Calculations on a Si atom (bonded to 2 Si at 2.38 Å and 1 Ge at 2.56 Å; 2.0 Å from the defect's centre; 0.7 Å into the Si from the interface) at a Si vacancy (charge -1; spin moment 1 μB; 0.7 Å into the Si0.5Ge0.5 from the interface) in a stack of fully strained Si0.5Ge0.5 on Si(001) with PBEsol ΔSCF on HSE06 geometries (remark: atoms' shifts narrowly missed their lab check; one small model of the interface; includes a move of the unpaired electrons, which photoemission may not show; the frozen core made Si's shifts 12% too large in test molecules; includes this model's interface dipole) yield a final-state (screening) part of the Si 2p shift (relative to the mean line inside the Si0.5Ge0.5 without the defect) of -0.37 eV.